Calculated properties

Within DD-PBE0 on HSE06 geometries, substitutional silver on the titanium site (Ag_Ti) in rutile titanium dioxide (charge 0, spin 1/2, about D2h symmetry, nucleus: Ti with 6 O at 1.90 to 2.01 Å, 3.6 Å from the atom with the most spin, mean of 4 alike) (remark: hardly checked against measurements for such a metal; this charge is never the stable one) is found to have an isotropic part of the ⁴⁷Ti hyperfine tensor of -0.07 MHz and an axial component of the ⁴⁷Ti hyperfine tensor, (A∥ − a_iso)/2 of -0.67 MHz.